Simulation summary

According to r2SCAN+rVV10 with HSE06 band edges, a NaF(100) [Fm-3m]/Na<sub>2</sub>HgO<sub>2</sub>(001) [I4/mmm] junction, fit 2 has an E<sub>v</sub>(NaF) - E<sub>v</sub>(Na<sub>2</sub>HgO<sub>2</sub>) of -2.97 eV and an E<sub>c</sub>(NaF) - E<sub>c</sub>(Na<sub>2</sub>HgO<sub>2</sub>) of 3.08 eV.
At the r2SCAN+rVV10 with HSE06 band edges level, a Si(111) [Fd-3m]/Si<sub>2</sub>N<sub>2</sub>O(010) [Cmc2<sub>1</sub>] junction shows an E<sub>v</sub>(Si) - E<sub>v</sub>(Si<sub>2</sub>N<sub>2</sub>O) of 2.36 eV and an E<sub>c</sub>(Si) - E<sub>c</sub>(Si<sub>2</sub>N<sub>2</sub>O) of -3.18 eV.
At the r2SCAN+rVV10 with HSE06 band edges level, a ZnO(11-20) [P6<sub>3</sub>mc]/AlGa<sub>3</sub>N<sub>4</sub>(010) [Cm] [wurtzite (11-20)] junction shows an E<sub>v</sub>(ZnO) - E<sub>v</sub>(AlGa<sub>3</sub>N<sub>4</sub>) of -0.649 eV and an E<sub>c</sub>(ZnO) - E<sub>c</sub>(AlGa<sub>3</sub>N<sub>4</sub>) of -1.86 eV.
According to r2SCAN+rVV10 with HSE06 band edges, a KBr(100) [Fm-3m]/Y<sub>6</sub>WO<sub>12</sub>(11-20) [R-3] junction has an E<sub>v</sub>(KBr) - E<sub>v</sub>(Y<sub>6</sub>WO<sub>12</sub>) of -0.810 eV and an E<sub>c</sub>(KBr) - E<sub>c</sub>(Y<sub>6</sub>WO<sub>12</sub>) of 0.290 eV.
According to r2SCAN+rVV10 with HSE06 band edges, a LiBr(100) [Fm-3m]/KF(100) [Fm-3m] junction has an E<sub>v</sub>(LiBr) - E<sub>v</sub>(KF) of 2.02 eV and an E<sub>c</sub>(LiBr) - E<sub>c</sub>(KF) of -0.247 eV.
According to r2SCAN+rVV10 with HSE06 band edges, Fm-3m KF(100) on R-3m RbYS2(10-11) has an E<sub>v</sub>(KF) - E<sub>v</sub>(RbYS<sub>2</sub>) of -2.51 eV and an E<sub>c</sub>(KF) - E<sub>c</sub>(RbYS<sub>2</sub>) of 2.67 eV.
At the r2SCAN+rVV10 with HSE06 band edges level, a LiCl(100) [Fm-3m]/CuBSe<sub>2</sub>(101) [I-42d] junction, fit 2 shows an E<sub>v</sub>(LiCl) - E<sub>v</sub>(CuBSe<sub>2</sub>) of -3.69 eV and an E<sub>c</sub>(LiCl) - E<sub>c</sub>(CuBSe<sub>2</sub>) of 1.86 eV.
At the r2SCAN+rVV10 with HSE06 band edges level, a BaTiF<sub>6</sub>(10-10) [R-3m]/GeAsSe(001) [Pnna] junction shows an E<sub>v</sub>(BaTiF<sub>6</sub>) - E<sub>v</sub>(GeAsSe) of -4.36 eV and an E<sub>c</sub>(BaTiF<sub>6</sub>) - E<sub>c</sub>(GeAsSe) of 0.00433 eV.